formula  case  method  remark  result
transition state of the gas-phase ligand exchange WH2Cp2 + TiCl4 → WHCp2Cl + TiHCl3  on the singlet potential energy surface  ωB97X-D3(BJ)  -  bond-forming Ti···H distance 1.63 Å; Mayer bond order of the forming Ti-H bond 0.75
diffusion of the pair of substitutional Si and a vacancy on Ni sites in bulk NiAl  -  RPBE  the same calculation in r2SCAN missed its lab check; the defect's lowest form includes an antisite, and might come apart; a path might leave an antisite behind  migration energy 2.11 eV